formula, space group, case, theory, result
AlGa₂N₃, P3m1, "(112̄0) slab, 9.5 Å thin film", DFT-PBEsol, ionization potential 5.77 eV
Cr₂CuSe₄, I4₁/amd, "point defect Al_Cu, substituted fraction x = 1/4", DFT-PBEsol, lattice constant a 7.276 Å; lattice constant c 10.28 Å; mean distance from the doped site to its 4 nearest neighbours 2.397 Å; change in volume per atom 2.186 %